Simulation summary

[HSE06 on r2SCAN geometries] amorphous InGaZnO4 (a-InGaZnO4), O atom (bonded to 1 In, 1 Ga and 2 Zn; 2.71 Å from the defect) at interstitial H (charge -1; as H on metal; nearest metals Zn at 1.7 Å, In at 1.9 Å, Zn at 2.7 Å, In at 2.9 Å and Ga at 3.3 Å) (remark: such values missed their lab check; a learned potential made the glass; usually not the lowest form at this charge; includes a lasting rearrangement of the glass): quadrupole coupling C_Q of ¹⁷O = 2.47 MHz